Simulation summary

Within GGA-PBEsol, polar orthorhombic (Pca21) HfO2 with Sr on 3.12% of the cation sites and compensating vacancies on 1.56% of the O sites ((001) film at +3% biaxial strain, one quasi-random Hf31SrO63 cell, single domain, axis 1 the long one and 3 along the polarization as counted from fluorite) (remark: not checked against measurements) is found to have a C11 of 82 GPa, a C22 of 306 GPa, a C33 of 303 GPa, a C23 of 79 GPa, a C13 of 11 GPa and a C12 of -4 GPa.
Within r2SCAN+rVV10, wurtzite Al₀.₆₇Sc₀.₃₃N alloyed with Ti at 4.17% of the metal sites and C at 4.17% of the non-metal sites (zero external stress, random alloy modelled by one Al₃₀Sc₁₆Ti₂C₂N₄₆ SQS, no domain walls) (remark: not checked against measurements) is found to have a C11 of 309 GPa, a C12 of 155 GPa, a C13 of 134 GPa, a C33 of 198 GPa and a C44 of 106 GPa.
Pca2₁ HfO₂ with 3.12% Ca on cation sites, compensated by vacancies on 1.56% of O sites (coherently strained (001) film, 0% biaxial, disorder represented by one Hf₃₁CaO₆₃ quasirandom cell, single ferroelectric domain, 1-axis long, 3-axis parallel to the fluorite-referenced polarization) was studied in r2SCAN+rVV10 (remark: not checked against measurements), where its C11 equals 395 GPa, its C22 equals 400 GPa, its C33 equals 397 GPa, its C23 equals 131 GPa, its C13 equals 120 GPa and its C12 equals 154 GPa.
Within r2SCAN+rVV10, wurtzite ZnO with Ca on 8.33% of the cation sites ((0001) film at 0% biaxial strain, one quasi-random Zn44Ca4O48 cell, single domain) (remark: not checked against measurements) is found to have a C11 of 198 GPa, a C12 of 129 GPa, a C13 of 115 GPa, a C33 of 185 GPa and a C44 of 35 GPa.
polar orthorhombic (Pca21) ZrO2 with Ge on 6.25% of the cation sites (stress-free, one quasi-random Zr30Ge2O64 cell, single domain, axis 1 the long one and 3 along the polarization as counted from fluorite) was studied in r²SCAN (remark: not checked against measurements), where its C11 equals 281 GPa, its C22 equals 370 GPa, its C33 equals 379 GPa, its C23 equals 130 GPa, its C13 equals 86 GPa and its C12 equals 110 GPa.
zinc- and tungsten-codoped wurtzite GaN, with 25% and 8.33% of cation sites occupied, respectively (zero external stress, random alloy modelled by one Ga₃₂Zn₁₂W₄N₄₈ SQS, no domain walls) was studied in HSE (remark: not checked against measurements), where its C11 equals 286 GPa, its C12 equals 113 GPa, its C13 equals 91 GPa, its C33 equals 312 GPa and its C44 equals 78 GPa.
beryllium- and silicon-codoped wurtzite AlN, with 12.5% and 12.5% of cation sites occupied, respectively (zero external stress, random alloy modelled by one Al₃₆Be₆Si₆N₄₈ SQS, no domain walls) was studied in r2SCAN+rVV10 (remark: not checked against measurements), where its C11 equals 412 GPa, its C12 equals 135 GPa, its C13 equals 105 GPa, its C33 equals 378 GPa and its C44 equals 124 GPa.
B4 ZnO with 6.25 uncompensated O vacancies per 100 O sites (Zn₄₈O₄₅ supercell, zero stress, monodomain) was studied in LDA (remark: not checked against measurements), where its C11 equals 209 GPa, its C12 equals 122 GPa, its C13 equals 105 GPa, its C33 equals 217 GPa and its C44 equals 40 GPa.